r2SCAN-D4//ωB97X-D3(BJ) run on the gas-phase dissociative electron attachment e⁻ + SnMe3(OH) → SnMe2(OH)⁻ + CH3 (remark: not checked against measurements) finished: thermochemical threshold energy at 0 K = 0.84 eV
HSE06 ΔSCF run on a-Al₂O₃-coated a-InGaZn₄O₇, Al atom (bonded to 5 O at 1.80 to 2.10 Å; 4.1 Å from the defect's centre; 3.1 Å into the amorphous Al2O3 from the interface) at an O vacancy with added 2 H (charge +4; 0.3 Å into the amorphous InGaZn4O7 from the interface) in a stack (remark: atoms' shifts narrowly missed their lab check; one small model of the interface; includes a wider rearrangement of the stack; atoms move off their sites; the passivant doesn't stay bonded at the defect; the frozen core made Al's shifts 12% off in test molecules) finished: core-level Al 2p binding-energy shift (relative to the mean line inside the amorphous Al2O3 without the defect) = 2.04 eV